Computed values

B3LYP-D4/C-PCM predicts that the fifth intermediate in the aqueous cleavage of the Si-N bond of Si(NH2)2F-NHSiH3 (a cluster model of silicon nitride) by F⁻ (6 further explicit waters, etchant at 1 mol/L, associative path; at this point: adduct) has a Si-N distance (bond to the leaving group) of 1.830 Å, a Si-O distance (new bond) of 1.722 Å and an angle between the new bond and the bond to the leaving group of 94 degrees. B3LYP-D4/C-PCM predicts that the fourth transition state in the aqueous cleavage of the Si-N bond of Si(NH2)3-NHSi(CH3)3 (a cluster model of SiCN) by water (3 further explicit waters, in pure water, associative path; at this point: Si-N breaks) has a Si-N distance (bond to the leaving group) of 2.558 Å and a magnitude of the imaginary frequency of 88 cm-1. B3LYP-D4/C-PCM gives the first transition state in the aqueous cleavage of the Si-N bond of Si(OH)3-NH2 (a cluster model of silicon nitride) by H3PO4 (1 further explicit water, etchant at 1 mol/L, associative path; at this point: Si-O forms) a Si-N distance (bond to the leaving group) of 1.841 Å, a magnitude of the imaginary frequency of 67 cm-1, a Si-O distance (forming bond) of 2.742 Å and an angle between the forming bond and the bond to the leaving group of 169 degrees. B3LYP-D4/C-PCM predicts that the first intermediate in the aqueous cleavage of the Si-N bond of Si(OH)3-N(SiH3)2 (a cluster model of silicon nitride) by HF2⁻ with NH4⁺ (3 further explicit waters, etchant at 1 mol/L, its parts already together, associative path; at this point: adduct) has a Si-N distance (bond to the leaving group) of 1.755 Å, a Si-F distance (new bond) of 1.751 Å and an angle between the new bond and the bond to the leaving group of 91 degrees. B3LYP-D4/C-PCM predicts that the fourth transition state in the aqueous cleavage of the Si-N bond of Si(NH2)2(OH)-NHSiH3 (a cluster model of silicon nitride) by H2O2 (keeping its O-O bond) (3 further explicit waters, etchant at 1 mol/L, associative path; at this point: Si-N breaks) has a Si-N distance (bond to the leaving group) of 2.462 Å and a magnitude of the imaginary frequency of 162 cm-1. B3LYP-D4/C-PCM gives TS2 of Si-N scission by HF(aq) (silicon nitride modeled as the cluster Si(NH₂)₃-N(SiH₃)₂) (3 further explicit waters, etchant at 1 mol/L, associative path; at this point: 2 H transfers) a Si-N distance (bond to the leaving group) of 1.750 Å and a magnitude of the imaginary frequency of 797 cm-1. B3LYP-D4/C-PCM gives the third transition state in the aqueous cleavage of the Si-N bond of Si(NH2)3-NHSiF3 (a cluster model of silicon nitride) by acid hydrolysis with H3O⁺ (3 further explicit waters, etchant at 1 mol/L, associative path; at this point: Si-O forms) a Si-N distance (bond to the leaving group) of 1.752 Å, a magnitude of the imaginary frequency of 83 cm-1, a Si-O distance (forming bond) of 2.821 Å and an angle between the forming bond and the bond to the leaving group of 178 degrees. B3LYP-D4/C-PCM predicts that the fourth intermediate in the aqueous cleavage of the Si-N bond of Si(NH2)3-NHSiH3 (a cluster model of silicon nitride) by two HF (3 further explicit waters, etchant at 1 mol/L, its parts already together, associative path; at this point: adduct) has a Si-N distance (bond to the leaving group) of 1.946 Å. B3LYP-D4/C-PCM gives the first intermediate formed when water, aided by H₃PO₄, cleaves the Si-N bond of the silicon nitride model cluster Si(NH₂)F₂-NH₂ in aqueous solution (3 further explicit waters, etchant at 1 mol/L, associative path; at this point: adduct) a Si-N distance (bond to the leaving group) of 1.969 Å, a Si-O distance (new bond) of 1.662 Å and an angle between the new bond and the bond to the leaving group of 91 degrees. ωB97X-D3(BJ) gives the gas-phase reaction Si(CH3)2(N(CH3)2)2 + Si(NH2)(OSiH3)3 → Si(CH3)2(N(CH3)2)(NHSi(OSiH3)3) + HN(CH3)2 (second reactant: a molecular model of an amino group on oxide; surface modeled: silicon oxynitride) a Si-N distance (new bond in the first product) of 1.73 Å, a Si-N Mayer bond order (new bond in the first product) of 1.07, a Hirshfeld charge on the Si at the reaction site in the first product of 0.45 e, a H-N distance (new bond in the second product) of 1.01 Å and a H-N Mayer bond order (new bond in the second product) of 0.98. B3LYP-D4/C-PCM predicts that the second transition state in the aqueous cleavage of the Si-N bond of Si(NHSiH3)(OH)2-NHSiH3 (a cluster model of silicon nitride) by acid hydrolysis with H3O⁺ (3 further explicit waters, etchant at 1 mol/L, associative path; at this point: H transfer) has a Si-N distance (bond to the leaving group) of 1.722 Å and a magnitude of the imaginary frequency of 501 cm-1. B3LYP-D4/C-PCM gives the third intermediate in the aqueous cleavage of the Si-N bond of Si(SiH3)(NH2)2-NHSiH3 (a cluster model of silicon-rich nitride) by HF with H3O⁺ (3 further explicit waters, etchant at 1 mol/L, its parts already together, associative path; at this point: adduct) a Si-N distance (bond to the leaving group) of 1.828 Å. B3LYP-D4/C-PCM predicts that the third intermediate in the aqueous cleavage of the Si-N bond of Si(NH2)2F-NHSiH3 (a cluster model of silicon nitride) by HF (2 further explicit waters, etchant at 1 mol/L, associative path; at this point: adduct) has a Si-N distance (bond to the leaving group) of 1.921 Å, a Si-O distance (new bond) of 1.724 Å and an angle between the new bond and the bond to the leaving group of 93 degrees. ωB97X-D3(BJ) predicts that the reactant complex of the gas-phase reaction Si(CH3)3(NHSi(CH3)3) + cyclo[OSiH2OSiH2] → Si(CH3)3(NHSiH2OSiH2OSi(CH3)3) (singlet; second reactant: a molecular model of a siloxane ring of two Si; surface modeled: silica) has a Si-N distance (bond that the reaction breaks) of 1.79 Å, a Si-N Mayer bond order (bond that the reaction breaks) of 0.90, a Si-O distance (bond that the reaction breaks) of 1.71 Å, a Si-O Mayer bond order (bond that the reaction breaks) of 0.97, a Si-O distance (bond that the reaction forms) of 3.43 Å and a Si-O Mayer bond order (bond that the reaction forms) of 0.00. B3LYP-D4/C-PCM predicts that the intermediate in the aqueous cleavage of the Si-N bond of Si(OSi(OH)3)(OH)2-NHSiH3 (a cluster model of nitride with silica on it) by HF (3 further explicit waters, etchant at 1 mol/L, associative path; at this point: adduct) has a Si-N distance (bond to the leaving group) of 1.967 Å, a Si-F distance (new bond) of 1.729 Å and an angle between the new bond and the bond to the leaving group of 177 degrees. B3LYP-D4/C-PCM predicts that the third intermediate in the aqueous cleavage of the Si-N bond of Si(NH2)(OH)2-NH2 (a cluster model of silicon nitride) by acid hydrolysis with H3O⁺ (3 further explicit waters, etchant at 1 mol/L, associative path; at this point: adduct) has a Si-N distance (bond to the leaving group) of 1.973 Å.